DFT results

compound & system & theory & remark & result \\
\hline
CHCHCHC* fragmentation step giving C$_{2}$H$_{2}$* + CHC* on a RhAl(110) slab with an Al/Rh mixed termination & - & optB88-vdW//rev-vdW-DF2 & not checked against measurements & reaction energy at infinite separation of the adsorbed species -0.04 eV \\
yttrium- and cerium-doped Pca2_1 ZrO$_{2}$ with the two dopants on 6.25% and 3.12% of the cation sites respectively and 1.56% of the O sites vacant for charge compensation & at zero stress, one Zr$_{29}$Y$_{2}$CeO$_{63}$ SQS realization, spatially uniform switching, roles of polar and spacer layers exchanged & r2SCAN+rVV10 & this method missed its lab check; real films switch at far lower fields & intrinsic E$_{c}$ from the steepest slope of the path (forward) 7.1 MV/cm; theoretical intrinsic coercivity from the steepest slope of the polarization-reversal path, backward 4.6 MV/cm \\